Simulation summary

stepped Si(001)-(2×1) with rebonded SB steps, H-terminated except at the reaction site, reaction SiH2Cl2(g) → SiH2Cl* + Cl* (dissociative adsorption; SiH2Cl goes to the Ge atom and Cl to the Si atom) at two neighbouring rebonded atoms at a step's foot (bare Si and bare Ge), 4.73 nm² surface cell by transition-state theory on r2SCAN+rVV10 (remark: this method missed its lab check on barriers; a barrierless path may exist) => log10(k/s⁻¹) from the adsorbed state at 800 °C 11.7, log10(k/s⁻¹) from the adsorbed state at 1000 °C 11.7